Calculated properties

With PET-OMat-S (machine-learned potential), we obtain for Fe3Pt3Pd2Ni4 (Pmm2) a Hill-averaged shear modulus G<sub>H</sub> of 82.74 GPa, a VRH Young's modulus of 184.6 GPa, a Poisson's ratio (Hill) of 0.115, a longitudinal sound velocity v<sub>l</sub> (polycrystalline) of 3.880 km s⁻¹, a transverse acoustic velocity v<sub>T</sub> in polycrystalline form of 2.558 km s⁻¹ and a θ<sub>D</sub>^el of 353.4 K.
With PET-MAD-S 1.6 (machine-learned potential), we obtain for orthorhombic CdSTe<sub>3</sub>Zn<sub>3</sub> (Pmm2) a Hill-averaged shear modulus G<sub>H</sub> of 22.17 GPa, a VRH Young's modulus of 57.67 GPa, a Poisson's ratio (Hill) of 0.300, a longitudinal sound velocity v<sub>l</sub> (polycrystalline) of 3.771 km s⁻¹, a transverse acoustic velocity v<sub>T</sub> in polycrystalline form of 2.014 km s⁻¹ and a θ<sub>D</sub>^el of 222.0 K.
With SevenNet-0+D3(BJ) (machine-learned potential), we obtain for monoclinic InO<sub>6</sub>Sc<sub>3</sub> (Pc) a Hill-averaged shear modulus G<sub>H</sub> of 75.46 GPa, a VRH Young's modulus of 197.5 GPa, a Poisson's ratio (Hill) of 0.309, a longitudinal sound velocity v<sub>l</sub> (polycrystalline) of 7.433 km s⁻¹, a transverse acoustic velocity v<sub>T</sub> in polycrystalline form of 3.910 km s⁻¹ and a θ<sub>D</sub>^el of 574.5 K.
Calculations on tetragonal CGe<sub>2</sub>O<sub>2</sub> (I-4m2) with PBE+D3(BJ) yield a Hill-averaged shear modulus G<sub>H</sub> of 43.93 GPa, a VRH Young's modulus of 107.5 GPa, an elastic tensor component C<sub>11</sub> of 317.8 GPa, an elastic tensor component C<sub>12</sub> of 2.19 GPa and an elastic tensor component C<sub>13</sub> of 32.13 GPa.
Calculations on Sr2PbTiO6 (P4/mmm) with PBEsol yield a Hill-averaged shear modulus G<sub>H</sub> of 82.20 GPa, a VRH Young's modulus of 208.9 GPa and an energy difference ΔE with respect to the P4mm phase of 12.64 meV per atom.
With MACE-MPA-0 (machine-learned potential), we obtain for InB3P2Sb2 (Pm) a Hill-averaged shear modulus G<sub>H</sub> of 25.00 GPa and a VRH Young's modulus of 65.78 GPa.
With EAM (force field), we obtain for FePdPt2 (P4/mmm) (remark: not the ground state) a Hill-averaged shear modulus G<sub>H</sub> of 73.90 GPa, a VRH Young's modulus of 202.5 GPa, an elastic tensor component C<sub>11</sub> of 319.7 GPa, an elastic tensor component C<sub>12</sub> of 226.3 GPa, an elastic tensor component C<sub>13</sub> of 230.0 GPa and an elastic tensor component C<sub>33</sub> of 331.0 GPa.
Calculations on InGaSb2 (P3m1) with PET-OMat-S (machine-learned potential) yield a Hill-averaged shear modulus G<sub>H</sub> of 20.87 GPa, a VRH Young's modulus of 53.10 GPa, an elastic tensor component C<sub>11</sub> of 68.28 GPa, an elastic tensor component C<sub>12</sub> of 27.69 GPa, an elastic tensor component C<sub>13</sub> of 19.12 GPa and an elastic tensor component C<sub>33</sub> of 80.80 GPa.
With r2SCAN+D3(BJ), we obtain for orthorhombic ordered In<sub>0.75</sub>Al<sub>0.25</sub>As (Pmm2) a Hill-averaged shear modulus G<sub>H</sub> of 32.84 GPa, a VRH Young's modulus of 84.30 GPa, a Poisson's ratio (Hill) of 0.284, an empirically estimated Vickers hardness of 4.959 GPa and a longitudinal sound velocity v<sub>l</sub> (polycrystalline) of 4.548 km s⁻¹.
With PET-OMat-S (machine-learned potential), we obtain for Fe4Mn (I4/mmm) a Hill-averaged shear modulus G<sub>H</sub> of 81.58 GPa, a VRH Young's modulus of 210.2 GPa, an elastic tensor component C<sub>11</sub> of 232.0 GPa, an elastic tensor component C<sub>12</sub> of 131.7 GPa, an elastic tensor component C<sub>13</sub> of 131.1 GPa and an elastic tensor component C<sub>33</sub> of 235.1 GPa.
With PBE, we obtain for orthorhombic HOSc (Fddd) a Hill-averaged shear modulus G<sub>H</sub> of 56.47 GPa and a VRH Young's modulus of 147.0 GPa.
With PBE, we obtain for orthorhombic HgSSeZn (Pmm2) (on the lattice of CdZnSSe) a Hill-averaged shear modulus G<sub>H</sub> of 20.11 GPa, a VRH Young's modulus of 54.10 GPa, a Poisson's ratio (Hill) of 0.345, a longitudinal sound velocity v<sub>l</sub> (polycrystalline) of 3.662 km s⁻¹, a transverse acoustic velocity v<sub>T</sub> in polycrystalline form of 1.782 km s⁻¹ and a θ<sub>D</sub>^el of 204.7 K.